Simulation summary

formula; system; theory; remark; Bader partial charge on the reacting O atom in the transition-state structure [e]; Bader partial charge on the reacting H atom in the transition-state structure [e]; Bader partial charge on the reacting Ru atom in the transition-state structure [e]; Bader partial charge on the reacting C atom in the transition-state structure [e]
a-SiO2 slab with 4.1 surface OH per nm²; "reaction O-H* + Ru(dmbd)(CO)3 → O-Ru(CO)3(dmbd·H)* (Ru(dmbd)(CO)3 = tricarbonyl(2,3-dimethylbutadiene)ruthenium) at a full inhibitor layer of (dimethylamino)trimethylsilane (bound by SiMe3(NMe2) + H* → SiC3H9* + C2H7N; 2.8 per nm²), 1.45 nm² cell"; r2SCAN+rVV10; "one patch of a glass that a learned potential made; the slab has a lower form"; -1.44; 0.46; 1.08; -0.35